The reaction N-H* + Hf(NMe2)4 → N-Hf(NMe2)3* + HNMe2 (first ligand exchange) on aminated monoclinic HfO2(001), with 3.8 bridging NH2 and 3.8 bridging OH per nm² (1.06 nm² cell) was studied in rev-vdW-DF2//r2SCAN+rVV10 (remark: r2SCAN+rVV10 missed its lab check on barriers), where its activation barrier relative to the adsorbed state equals 0.55 eV, its apparent barrier referenced to separated reactants equals -0.41 eV, its barrier for the back reaction of the adsorbed products equals 0.67 eV and its overall kinetic barrier for reaction and desorption (largest cumulative climb between any state and a later one) equals 0.55 eV.
The reaction OH* + BuCCH → C6H9* + H2O (BuCCH = 1-hexyne) on methylated amorphous SiO₂ with 2.8 Si-CH₃/nm² and 1.4 OH/nm² (model of SiOCH) (1.45 nm² cell) was studied in rev-vdW-DF2//r2SCAN+rVV10 (remark: r2SCAN+rVV10 missed its lab check on barriers; one patch of a glass that a learned potential made; the slab may have a lower form), where its activation energy from the adsorbed state equals 2.30 eV and its transition-state energy referenced to the reactants at infinite separation equals 1.57 eV.
Within RPBE//r2SCAN+rVV10, the reaction B(C2H5)3(g) + H* → B(C2H5)2* + C2H6(g) (exchange with a surface group; the molecule's C atom bonds to the surface group's H atom, and the rest of the molecule stays on the surface) at a surface N adatom on H-terminated GaN(0001)-(2×2) with N adatoms (1.05 nm² cell) (remark: not checked against measurements; a higher saddle may lie on the way) is found to have a reaction barrier starting from an intermediate, E_act of 1.47 eV, an apparent barrier referenced to separated reactants of 1.04 eV and a barrier for the back reaction out of an intermediate of 1.80 eV.
The reaction SiMe2(nOct)(NMe2) → SiMe2(nOct)* + NMe2* (SiMe2(nOct)(NMe2) = (dimethylamino)dimethyl(octyl)silane) on bare Mo(110) (1.54 nm² cell) was studied in rev-vdW-DF2//r2SCAN+rVV10 (remark: r2SCAN+rVV10 missed its lab check on barriers; crowded by its periodic images), where its activation energy from the adsorbed state equals 0.62 eV and its transition-state energy referenced to the reactants at infinite separation equals -1.20 eV.
Within optB88-vdW//r2SCAN+rVV10, the reaction Ru(C6H6)(chd) → Ru(C6H6)* + chd (Ru(C6H6)(chd) = (benzene)(1,3-cyclohexadiene)ruthenium) on amorphous TiO₂ surface bearing 4.1 OH groups per nm² (1.46 nm² cell) (remark: r2SCAN+rVV10 missed its lab check on barriers; a higher saddle may lie on the way; a lower path may exist; its electronic state is in doubt; one patch of a glass that a learned potential made) is found to have an activation energy from the adsorbed state of 1.04 eV and a transition-state energy referenced to the reactants at infinite separation of -0.24 eV.
Within rev-vdW-DF2//r2SCAN+rVV10, the reaction GeCl4(g) → GeCl3* + Cl* (dissociative adsorption) at neighbouring atoms of two dimers in one row (bare Ge and bare Ge) on otherwise H-covered Si(001)-2×1 (2.36 nm² cell) (remark: r2SCAN+rVV10 missed its lab check on barriers; a lower path may exist; its electronic state is in doubt) is found to have an activation barrier relative to the adsorbed state of 0.07 eV, an apparent barrier referenced to separated reactants of -0.31 eV, a backward reaction barrier of 2.32 eV and an overall kinetic barrier (largest cumulative energy climb between any state and a later one) of 0.07 eV.
Within optB88-vdW//r2SCAN+rVV10, the reaction O-H* + AlMe3 → O-AlMe2* + CH4 (AlMe3 = trimethylaluminium) on Cu₂O(100) with 5.6 bridging OH/nm² (model of native copper oxide) (1.43 nm² cell) (remark: r2SCAN+rVV10 missed its lab check on barriers) is found to have an activation energy from the adsorbed state of 0.48 eV and a transition-state energy referenced to the reactants at infinite separation of -0.83 eV.
The reaction La-O + NH3 → La-NH2 + H-O of one molecule with one La-O bond in amorphous-phase LaAlO₃ (at the bond with the lowest transition state found) was studied in r2SCAN+rVV10 (remark: barely checked against measurements; a learned potential made the glass; probably about 0.2 eV too low, to judge by coupled cluster on molecules; the search is unsure in glasses with a metal; the attacked bond doesn't fully break), where its barrier to reaction from the molecule's energetically most favourable state beside the bond equals 0.44 eV.